Formula  Space group  Case  Functional  Remark  DOS within ~0.4 eV of EF [states/eV per atom]
MgCu2ZrC2  P4/mmm  neutral Cu vacancy, 24-atom cell  RPBE  -  0.475
Ga3In2Sb5  Cm  neutral Ga self-interstitial, periodic cell with 30 atoms  DFT (PBEsol)  doubtful: it relaxed to a cell whose proportions differ from the given one's by over 8%  0.206